First-principles data

## hydroxylated α-cristobalite SiO2(101) (single silanols, 4.9 OH/nm²), band of the Si-O stretch of OH bonded to Si (mixed with the motion of the slab's own bonds; bend of OH bonded to Si; the higher in wavenumber of 2 such; 6 modes per cell) at the reacting site after the step O-SiMe3* + BCl3 → O-BCl2* + SiMe3Cl (earlier: SiMe3(NMe2) binds at O-H and loses NMe2 as HNMe2), lateral cell size 1.6 nm²
GGA-PBEsol results
remark: the product may have lower forms
d_avg of the bonds involved in the stretching mode: 1.632 Å